| crystal | symmetry | method | remark | m_h* (harmonic average over directions) [mₑ] |
|---|---|---|---|---|
| SrScAgTe3 | Cmcm | PBEsol | doubtful: the gap is so narrow that the bands may be inverted | 0.236 |